Simulation summary

[r2SCAN meta-GGA] HfO2 (P42/nmc), C on O's site: r_min(C–O), charge state q = +6 = 1.28 angstrom, carbon displacement from the lattice site in the +6 charge state = 1.99 angstrom, r_min(C–Hf), charge state q = -2 = 2.07 angstrom, carbon displacement from the lattice site in the -2 charge state = 0.22 angstrom
[HISS] O interstitial defect in a low-density amorphous InGaZnO4 network (5.53 g cm⁻³), at a site where it rests at charge 0 as a peroxide ion, with O bonded to In at 2.29 Å, In at 2.29 Å, and O bonded to In at 2.12 Å, In at 2.22 Å, In at 2.31 Å (remark: a learned potential made the glass; not checked against measurements, and a related check on crystals missed; a single hole may be bound too weakly; one site in one model): effective correlation energy U_eff = -0.36 eV